DFT results

[PBEsol ΔSCF on HSE06 geometries] monoclinic HfO2(001) on amorphous SiO2, O atom (bonded to 1 Si at 1.65 Å and 2 Hf at 2.11 to 2.27 Å; 2.4 Å from the defect's centre; 0.1 Å into the amorphous SiO2 from the interface) at an O vacancy (charge 0; 0.5 Å into the monoclinic HfO2 from the interface) in a stack (remark: atoms' shifts narrowly missed their lab check; one small model of the interface; includes this model's interface dipole): O 1s core-level shift (CLS) referenced to the mean binding energy within the m-HfO2 in the absence of the defect = 0.88 eV, initial-state contribution to the O 1s core-level shift relative to the average line inside defect-free monoclinic HfO2 = 0.29 eV, final-state binding-energy shift ΔE_final of O 1s w.r.t. the interior average of pristine monoclinic-phase HfO2 = 0.59 eV
[HSE06 on r2SCAN geometries] gallium(III) nitride (GaN) (space group P63mc, No. 186), Ga-site In at an a+c mixed threading dislocation (TMD), Burgers vector 1/3⟨11-23⟩, line along [0001], glide plane (1-100), lowest core structure found, one defect per 10.4 Å of line (remark: the same calculation in r2SCAN missed its lab check in Si; may not be converged with the cell's size): binding energy to the dislocation in charge state 0 (positive = attractive) = 1.10 eV
[r2SCAN+rVV10] hydroxylated monoclinic HfO2 (001) slab, 7.6 bridging OH per nm², 1.9 OH per nm² replaced by F, 1.05 nm² cell: q_Hf from Bader analysis before modification, averaged over surface Hf that will bond to 1 added F = 2.70 e, Q_Bader (mean, after modification) of surface Hf bonded to 1 added F = 2.72 e, mean interatomic distance, prior to modification, along the Hf–O back bonds that stay intact, for surface Hf binding 1 added F = 2.123 angstrom, post-modification average Hf–O back-bond distance (unbroken bonds) at surface Hf sites with 1 added F = 2.117 angstrom
[PBE0-D3(BJ)/SMD//B3LYP-D4 with no outer waters] the aqueous conversion of [Cu(H2PO4)(H2O)3] (roughly tetrahedral, singlet, ligand bound by 1 phosphoryl O, protonated at phosphoryl O ×2) to [Cu(H2PO4)(H2O)2] (T-shaped, singlet, ligand bound by 1 phosphoryl O, protonated at phosphoryl O ×2), balanced by liquid water; ligand, in any protonation state: phosphate (remark: not checked against measurements): standard Gibbs energy difference (products − reactants) at 25 °C = -13.8 kJ mol⁻¹
[r2SCAN + Boltzmann transport with a constant mean free path] cubic BaPtAs, r2SCAN structure (remark: this method missed its lab check; without dispersion, so weakly bound layers or chains may lie too far apart; the mean Hall coefficient's sign depends on the scattering that is assumed): ordinary Hall coefficient for ω_cτ ≪ 1 at 295 K (R_H < 0 for electrons) = 31.1 ×10⁻¹⁰ m³/C
[r2SCAN+rVV10] unsupported (001) nanosheet comprising 4 cationic layers of t-ZrO2 (P42/nmc), indexed on a 3.6 × 3.6 × 5.2 Å cell, in-plane lattice relaxed, with areas as cut, bare (remark: not checked against measurements; the film left that phase as it relaxed, and what it became depends on the search): average bond length in cation layer 1 from the surface (averaged over both surfaces) = 2.072 angstrom, average bond length in cation layer 2 from the surface (averaged over both surfaces) = 2.123 angstrom
[rev-vdW-DF2] SiCl3N(C(CH3)(NCH(CH3)2))(CH(CH3)2) adsorbed on Si-terminated CoSi2(111) (remark: a lower, chelated state may have been missed): max. C-C bond length (adsorbate) = 1.53 angstrom, maximum C-N bond length within the adsorbate = 1.51 angstrom, intra-adsorbate N–Si bond length = 1.72 angstrom, maximum Si-Cl bond length within the adsorbate = 2.06 angstrom
[r2SCAN-D4//PBE0-D3(BJ)] gas-phase reaction SiCl3(OtBu) → SiCl2(OtBu) + Cl: BDE_298 = 454.2 kJ mol⁻¹
[r2SCAN+rVV10] Hf0.5Zr0.5O2 (polar orthorhombic, No. 29) doped with In and Nb on 12.5% and 12.5% of the cation sites respectively, stress-free, one quasi-random Hf12Zr12In4Nb4O64 cell, uniform polarization reversal through the tetragonal structure (remark: not checked against measurements): switching barrier E_b = 49.9 meV per formula unit, energy of the switched state relative to the initial state, with the dopant sites unchanged = -1.2 meV per formula unit, spontaneous polarization P_s (half the switched charge along c) = 53.4 μC/cm²
[PBEsol] polar orthorhombic Hf0.5Zr0.5O2 (space group Pca2_1) with 6.25% of the cations replaced by Sc and 3.12% of the anions replaced by F, stress-free, one quasi-random Hf15Zr15Sc2O62F2 cell, uniform polarization reversal with oxygen crossing the cation planes, through Pbcm (remark: not checked against measurements): switching barrier E_b = 143.1 meV per formula unit, energy of the switched state relative to the initial state, with the dopant sites unchanged = 1.0 meV per formula unit, spontaneous polarization P_s (half the switched charge along c) = 65.3 μC/cm²
[rev-vdW-DF2] Mo(321) with adsorbed BI3 (remark: an adsorbate has partly split; some starts fell apart, so it may be short-lived): adsorption-induced change in zero-point energy = -0.04 eV, net QTAIM charge on the adsorbate = -0.88 e, ΔΦ_ads at an area of 1.11 nm² per adsorbate = -0.11 eV, highest adsorbate normal-mode frequency (harmonic approximation) = 265 cm-1
[TASK on r2SCAN geometries] Sn-doped 3C-SiC (F-43m) with 3.7% of the Si sites substituted (1.8×10²¹ cm⁻³), periodic array of neutral dopants, at the undoped r2SCAN lattice, no spin-orbit coupling (remark: not checked against measurements): number of free carriers per dopant atom in the host bands = 0.00
[transition-state theory on r2SCAN+rVV10] bare (110) face of tungsten, (cyclopentadienyl)tris(dimethylamido)hafnium adsorbed, 1.13 nm² cell, gas at 10 Pa (remark: crowded by its periodic images; the adsorbed molecule has a nearly broken bond): log10(θ) at adsorption-desorption equilibrium for the intact molecule, 250 °C, reactions ignored = 0.0
[PBE0-D3(BJ)//ωB97X-D3(BJ)] dissociative electron attachment to gas-phase SnH2(THF) yielding SnH2⁻ and tetrahydrofuran, thf: tetrahydrofuran (remark: not checked against measurements): thermochemical reaction threshold ΔE(0 K) = -0.54 eV
[r2SCAN-D4/SMD//B3LYP-D4] H2SO4-mediated Al–N bond scission in the AlN model cluster Al(OH)2(H2O)-NHAl(OH)2(H2O) in water, 3 further explicit waters, etchant at 1 mol/L, its parts already together, a path on which the metal first binds the new group (remark: this method missed its lab check; the metal has fewer neighbors than in many solids, so may react far more easily than its film; the metal may hold too few waters; ωB97M-V's barriers on metals are below measured ones; forms with a further bridge, which can be much lower, were left out): free energy of activation ΔG_act (25 °C, max. rise from reactants or any prior minimum) = 87.6 kJ mol⁻¹, log10 of the Eyring rate constant per bond (s⁻¹) at 25 °C and 1 M preassociated etchant = -2.6
[PBEsol] Mn at the coincidence interface of Cu(111) with cubic (3C) SiC(111) terminated by Si, one solute atom per 0.72 nm², matched at 13:9 surface cells, rotated by 13.9°, SiC strained by -1.4% and -1.4% (remark: the same calculation in r2SCAN missed its lab check; an idealized interface, with no sites tried inside the SiC; the conductor would break within itself first; includes a transfer of charge that parted faces wouldn't have): solute-induced change in the work of separation per solute atom in the Rice-Wang model, solute on the SiC side after fracture (negative = embrittling) = 0.04 eV
[HSE06 on r2SCAN geometries] low-density a-InGaZnO4 (ρ = 5.24 g/cm³), O atom (bonded to 1 In, 1 Ga and 2 Zn; 2.80 Å from the defect) at an O vacancy (charge 0; the missing O was bonded to 1 In, 2 Ga and 1 Zn; nearest metals Zn at 1.7 Å, Ga at 1.8 Å, Ga at 1.9 Å, In at 2.5 Å and Zn at 3.7 Å) (remark: such values missed their lab check; a learned potential made the glass; the sign means little, as η is near 1): C_Q(¹⁷O) = -4.33 MHz
[RPBE//rev-vdW-DF2] *CH3N(CH)CH3 → *CH3N(C)CH3 + *H over Ru(0001): intrinsic activation energy of the surface step, from the adsorbed reactant = 0.05 eV
[PBEsol] Fe (space group Im-3m), in tension along [100], other stresses relaxed (remark: functionals differ widely for this metal): true tensile stress at 15% strain = 16.1 GPa, true tensile stress at 16.2% strain = 16.6 GPa, true tensile stress at 17.5% strain = 16.8 GPa, true tensile stress at 18.6% strain = 16.9 GPa, true tensile stress at 20% strain = 16.7 GPa, true tensile stress at 22.5% strain = 15.5 GPa
[rev-vdW-DF2] gaseous Ga2(C5H10N)2H4 (C5H10N has SMILES C1CC[N-]CC1), from the crystal with space group P21/c, 2 formula units per primitive cell: total dipole moment μ_tot = 0.00 D, lowest harmonic vibrational frequency = 12 cm-1, d_avg(Ga–N) = 2.033 angstrom
[ωB97M-V/SMD//B3LYP-D4 with no outer waters] [Cu(H2PO4)2(H2O)4](aq), octahedral, doublet, ligand bound by 2 phosphoryl O, protonated at phosphoryl O ×4; ligand, in any protonation state: phosphate: Cu partial atomic charge (IAO) = 1.44 e, average IAO charge per H2PO4 ligand = -0.80 e, mean q_IAO per H₂O ligand = 0.04 e, IAO charge on the most positive H = 0.441 e, electron spin population at the copper centre = 0.79
[r2SCAN] an interstitial N2 molecule in amorphous In-Ga oxide (In:Ga = 1:5), charge 0, as an N2 molecule, with N bonded to no metal, and N bonded to no metal (remark: a learned potential made the glass): bond length d(N-N) = 1.093 angstrom, harmonic frequency of the defect's highest localized mode with the host clamped = 2396 cm-1, mean QTAIM charge of those N atoms = -0.04 e
[rev-vdW-DF2] PtCl2* + H* → PtCl* + HCl* on the Si-terminated PtSi(011) surface (b < a < c) (remark: this method missed its lab check; the saddle is only one stage's, and another may be higher; DFT didn't follow the whole path): E_act vs. separately adsorbed reactants = 1.50 eV
[r2SCAN] 4H-carborundum (space group P63mc, No. 186), O_C–As_Si complex, in its lowest form at each charge (remark: not checked against measurements): charge-state transition level (2+/+) referenced to the VBM = 0.24 eV, pressure coefficient of the (+2/+1) transition level relative to the valence band maximum = 4 meV/GPa, pressure derivative of the (+2/+1) level depth below the conduction-band minimum = -2 meV/GPa